HfNi₃Rb₂F₁₂ [R-3m, rhombohedral] by r2SCAN → maximum spin magnetic moment on a single atom 1.770 Bohr magnetons